Compound; Case; Theory; Remark; Bader charge on Hf in the ground state [e]; Final-state Bader charge of Hf, including the core-hole charge [e]; Adsorbate's uptake of Bader electrons in response to core ionisation (overstates the charge transfer)
surface-hydroxylated m-HfO2(-111) (2.3 OH_t and 2.3 OH_br per nm²); Hf atom (bonded to 4 Br, and to 2 O of the surface) of intact adsorbed HfBr4, coverage 0.76 per nm²; r2SCAN on r2SCAN+rVV10 geometries; "at best metastable, as a reacted form is lower; a bond of the surface opens"; 2.38; 2.33; 0.40